With LDA, we obtain for PVSe2Te2 (P2/m, no. 10) a net magnetic moment of 0.0 μB/atom.
Calculations on CrCTe (Pmn21, no. 31) (under biaxial strain of +2% in the (010) plane) with PBE yield a net magnetic moment of 0.7 μB/atom.
With r2SCAN, we obtain for MgCrPBr (Pmm2, no. 25) (under +3% shear between [010] and [001]) a net magnetic moment of 1.0 μB/atom.
Calculations on CoPtPdRu (Pmmm, no. 47) with PBEsol yield a net magnetic moment of 0.8 μB/atom.